{"compound": "zinc-blende GaAs", "space_group": "F-43m", "system": "-2.4% biaxial strain in the (001) plane", "experimental value": "unstrained GaAs (F-43m): electron mass = 0.07 m_e (300 K)", "method": "GLLB-SC", "electron effective mass [m_e]": 0.04}